Simulation summary

HfNiZn2 (Cmcm, no. 63) by r2SCAN -> calculated electronic band gap Eg with SOC included 0.00 eV
RhPt3 (Cmmm, no. 65) by r2SCAN -> calculated electronic band gap Eg with SOC included 0.00 eV
Y5CuTe4 (I4/m, no. 87) by HSE06 -> calculated electronic band gap Eg with SOC included 0.00 eV
NaAg2PtCl8 (P2/m, no. 10) by r2SCAN+rVV10 -> calculated electronic band gap Eg with SOC included 0.00 eV
ordered Ta2.5Nb0.5Ru2 (C2/m, no. 12) by r2SCAN -> calculated electronic band gap Eg with SOC included 0.00 eV
Ta2Be3Al (P6_3/mmc, no. 194) by r2SCAN -> calculated electronic band gap Eg with SOC included 0.00 eV
ScHfAu4 (C2/m, no. 12) by r2SCAN -> calculated electronic band gap Eg with SOC included 0.00 eV
Y2FeIrAl4 (Amm2, no. 38) by r2SCAN -> calculated electronic band gap Eg with SOC included 0.00 eV
Ti2Pd3Sb (C2/m, no. 12) by r2SCAN -> calculated electronic band gap Eg with SOC included 0.00 eV
La4Pt2Cu5 (P2/m, no. 10) by r2SCAN -> calculated electronic band gap Eg with SOC included 0.00 eV
ZrSnSe4 (P2/m, no. 10) by HSE06 -> calculated electronic band gap Eg with SOC included 0.00 eV
La5BiTe4 (I4/mmm) by r2SCAN+rVV10 -> calculated electronic band gap Eg with SOC included 0.00 eV